- non-crystalline InGaZnO4, In atom (neighbours O at 2.12, 2.13, 2.16, 2.21, 2.33 and 2.52 Å; nearest metal Zn at 3.05 Å), quenched, defect-free, sample ID 6: r²SCAN ΔSCF (remark: not checked against measurements; a learned potential made the glass) In 3d core-level binding energy shift relative to the In average in the defect-free film 0.33 eV